DFT results

[r2SCAN+rVV10] AgLaTeS (#166): hole effective mass in the ab plane = 0.87 m_0, hole effective mass along c = 3.6 m_0
[r²SCAN] NbCuO₃ (#14): shear modulus of elasticity = 52.5 GPa, modulus of elasticity = 144 GPa, Poisson's ratio σ = 0.37, calculated density = 6.14 g cm⁻³, bulk modulus B = 181 GPa, AU = 0.72
[r²SCAN] CdPt₃ (#221): absorption cross section per unit volume of a small sphere in water from 400 to 700 nm = 16 μm²/μm³, absorption cross section per unit volume of a small sphere in water from 700 to 1350 nm = 3.5 μm²/μm³
[r²SCAN] Co₂TbSi₂ (#139): intraband plasma frequency = 4.07 eV, Fermi-surface rms average of vF = 4.62 ×10⁵ m/s, ρλ = 14.9 ×10⁻¹⁶ Ω m², ωp,min = 3.46 eV, maximum plasma frequency = 5.08 eV, resistivity scaling figure of merit ρλ for the best axis = 10.9 ×10⁻¹⁶ Ω m²
[r²SCAN] TiPrLiO₄ (#129): electron band mass = 0.92 m_0
[r²SCAN] HgRu2O6 (P-31m): mean Bader effective charge QB of Hg = 1.25 e, mean Bader effective charge QB of Ru = 2.11 e, mean Bader effective charge QB of O = -0.91 e
[HSE] CrMn₃S₆ (#148): calculated energy band gap = 0.00 eV
[r²SCAN] AgMg₃ (#194): calculated energy band gap = 0.00 eV [observed: AgMg3 (phase not stated): band gap = 0 eV (metallic, no gap)]
[r2SCAN+U] Cu₂Tm₂O₅ (#33): number of electrons in occupied 5d states per Tm atom = 1.2, centroid of the occupied Tm 5d PDOS (E_VBM = 0) = -3.27 eV, number of electrons in occupied 3d states per Cu atom = 9.2, centroid of the occupied Cu 3d PDOS (E_VBM = 0) = -3.47 eV, number of electrons in occupied 2p states per O atom = 5.0, centroid of the occupied O 2p PDOS (E_VBM = 0) = -2.61 eV
[r²SCAN] SnAg₂Ca (#225): mean Bader effective charge QB of Ca = 1.35 e, mean Bader effective charge QB of Ag = -0.50 e, mean Bader effective charge QB of Sn = -0.36 e
[r²SCAN] Ti5Te4 (I4/m): relative change in magnetic moment per unit volumetric strain, (dM/M)/(dV/V) = 2.28, bulk modulus B = 38.6 GPa
[r²SCAN] LaCaPH₂ (#63): splitting of the top two valence bands = 0.57 eV